- MoUC2 in Pnma, (001) face, 11.0 Å film: SCAN+rVV10 (remark: doubtful: it includes the strain energy of another functional's geometry) surface energy per unit area 3.39 J m-2
- IrPt in P4/nmm, (100) surface, 8.2 Å film: SevenNet-0 (machine-learned potential) surface energy per unit area 2.27 J m-2
- Pt3Co8 in C2/m, (100) face, 3.9 Å film: DFT (PBEsol) surface energy per unit area 2.76 J m-2
- AlTi8 in I4/mmm, (001) face, 3.9 Å film: r2SCAN meta-GGA surface energy per unit area 1.72 J m-2